Calculated properties

hexagonal BN, Be dopant on a B site (Be_B) by DD-RSH-CAM (remark: a lower state may be missing; this method missed its lab check on levels) -> zero-phonon energy for electron capture at a centre of charge 0 5.24 eV, Franck–Condon shift for electron capture at charge 0 0.51 eV, mean phonon energy ħω for electron capture at q = 0 163 meV, lower bound on the Huang–Rhys factor S for electron capture in charge state 0 3.1, classical barrier for nonradiative electron capture in the 0 charge state 11.01 eV, photoluminescence peak energy for radiative recombination of a conduction-band electron with the defect in charge state 0 4.73 eV
ZnMe2 adsorbed on Ir(111), with a quarter layer of O in fcc hollows (2×2), coverage 0.98 per nm², reacted: split into ZnCH3 (on Ir) and CH3 (on Ir), 1 Zn-C bond opened by r²SCAN+rVV10 (remark: not checked against measurements) -> reactive adsorption energy from the gas (negative if exothermic) -2.43 eV
O vacancy near the monoclinic-HfO2(001)/amorphous-SiO2 interface, site 1.5 Å inside monoclinic HfO2, counted from interface 1, coordinated to 3 Hf by r²SCAN (remark: one site in one model; the same calculation in HSE06 missed its lab check) -> E_t − E_V (+2/+1, m-HfO2) 2.59 eV, E_t − E_V (+1/0, m-HfO2) 3.27 eV
bare ruthenium(0001), reaction benzaldehyde → C7H5O* + H* (by C-H scission), slab cell with a surface area of 1.01 nm² by r²SCAN+rVV10 -> C–H separation at the saddle point for the bond that breaks 1.54 Å, TS imaginary frequency (lower bound) 723 cm^-1, ΔZPE‡ relative to the separated reactants -0.19 eV
an antiparallel bilayer of ZrSe2 midway between AbC AcB and AbC BaC stacking, sites lettered from the bottom, anions in capitals, in an applied vertical field D/ε0, positive upward, atoms held fixed by r²SCAN+rVV10 (remark: not checked against measurements) -> energy relative to AbC AcB stacking in an applied field of -2 V/nm 12.10 meV per unit cell, energy relative to AbC AcB stacking in an applied field of -1 V/nm 12.61 meV per unit cell, energy relative to AbC AcB stacking in an applied field of -0.4 V/nm 12.89 meV per unit cell, energy relative to AbC AcB stacking in an applied field of 0 V/nm 13.07 meV per unit cell, energy relative to AbC AcB stacking in an applied field of 0.4 V/nm 13.24 meV per unit cell, energy relative to AbC AcB stacking in an applied field of 1 V/nm 13.49 meV per unit cell
bare (-111) surface of the monoclinic polymorph of HfO2, ordered monolayer of the thiol C11H22S (R-SH → RS* + H*, R = undec-10-enyl, H* on a surface anion), 4.58 molecules/nm², 2 per cell by BEEF-vdW on rev-vdW-DF2 geometries (remark: not checked against measurements; protons moved, so the layer isn't quite the equation's product) -> ΔE_rxn per molecule (vs uncoated surface + gas, negative if favourable) -1.17 eV
B3 AlAs, Si dopant on an As site (Si_As), net charge -1 per defect, number density 1 x 10^20/cm^3, scattering by free charge carriers excluded by HSE06 (partly with r²SCAN force constants) + T-matrix and Boltzmann transport (remark: the same calculation in r2SCAN missed its lab check on dopants that give free carriers; the defect's scattering is probably a little low) -> loss of lattice thermal conductivity (LTC) at 300 K 35 %, Δ(1/κ) at 300 K 5.4 m K/kW
wurtzite-type AlN with Sc substituting 33.3% of the cations in c-axis-oriented columns, homogeneous ferroelectric switching via the layered hexagonal (h-BN-like) state, Al32Sc16N48 supercell, zero external stress by PBEsol -> P_s along c (ΔP/2) 109.2 μC/cm2